Calculations on thermal ALD growth of Ir on Ir(111) with [(η⁵-C5H4Et)Ir(CO)2] in the first half-cycle and CH3OH in the second (doses: 10 Pa for 2 s then 100 Pa for 10 s, with 5 s purges) with a mean-field microkinetic model on optB88-vdW//rev-vdW-DF2 (worse than guessing on published processes) (remark: this model missed its lab check; the precursor already loosens a ligand as it lands; the model has no sink for the precursor's carbon, so any that stays limits growth; no growth of Ir, with solid C favoured; that may be false, as this functional puts deposition too far uphill) yield a net Ir GPC at 100 °C of 0.12 atoms/nm².